(11-20) rhombohedral magnesium cadmium zinc telluride Mg2CdZnTe4 surface [R3m], 9.0 Å film / MACE-MPA-0 (machine-learned potential) / surface energy γ 0.23 J m⁻²
monoclinic HfPtSe2Te2 [Cm], atomically thin sheet, 2 layers / BEEF-vdW (remark: doubtful) / ionization potential (IP) 5.16 eV
Cs2SnCl6 [P-3m1], (10-10) surface, 18.7 Å film / DFT-LDA (remark: doubtful: it includes the strain energy of another functional's geometry) / surface energy γ 0.15 J m⁻²
trigonal In3N2As [P3m1], C dopant on a N site (site 1 of 2), 1 in 8 / r²SCAN / density of states within about 0.4 eV of the Fermi energy 0.109 states/eV per atom
CdHgMgO3 [Cc] / PBEsol+D3(BJ) / volume per atom 14.7 A^3/atom
rhombohedral scandium aluminum nitride Sc5Al3N8 [R-3m], As dopant on a N site (site 3 of 4), 3.12% As / HISS / calculated largest energy gap near the Fermi level 1.167 eV / calculated E_gap (HOMO-LUMO) 1.167 eV
(010) monoclinic strontium tin sulfide SrSnS2 surface [P21/m], 4.1 Å film / HSE (remark: doubtful: it includes the strain energy of another functional's geometry) / surface energy γ 0.38 J m⁻²
scheelite hafnium germanate, As dopant on an O site, 1 in 16 / r²SCAN / substitution energy E_sub 8.27 eV
LaRhGa5 [P4/mmm], neutral La vacancy, 28-atom cell / GGA-PBEsol / density of states within about 0.4 eV of the Fermi energy 0.389 states/eV per atom
(10-10) hexagonal zirconium chromium germanide ZrCrGe surface [P-62m], 5.8 Å film / HSE / magnetization M 1.08 μB per atom
(001) orthorhombic Au-Ag compound Au2Ag3 surface [Immm], 14.3 Å film / MACE-MPA-0 (machine-learned potential) / surface energy γ 0.84 J m⁻²
Sr3Co2O4Cl2, (101)-oriented film, about 8 Å thick, with Fe for the outermost Co / HSE (remark: doubtful) / calculated energy band gap 1.80 eV
hexagonal scandium zinc oxide Sc3ZnO [P63/m], neutral N interstitial, 30-atom cell, from the pure elements / MACE-MPA-0 (machine-learned potential) / E_form -1.92 eV
trigonal Hf2PtS4Se2 [P3m1], neutral Se antisite on the S site (site 1 of 4), 36-atom cell, from the pure elements / vdW-DF2 (remark: doubtful: it includes the strain energy of another functional's geometry) / E_form 0.90 eV
(10-10) trigonal Pd-Cu-Ga compound Pd7Cu4Ga surface [P-3m1], 11.0 Å film / GAM / vacuum work function 4.55 eV
monoclinic yttrium scandium indium selenide Y2ScIn3Se6 [C2/m] / GGA-PBEsol / formation energy -1.25 eV atom⁻¹